O vacancy with added H and Cl near the interface of Si4O5N2 on Si(001), 0.3 Å into the amorphous Si4O5N2 from interface 1
functional: hybrid DFT (HSE06)
remark: one site in one model; its depth differs with its charge; not checked against measurements
E_pass with H2 and Cl2 molecules, E_F at midgap of Si, negative means exothermic: -1.56 eV
passivation reaction energy (negative if exothermic) from HCl (Fermi level at mid-gap of Si): -0.58 eV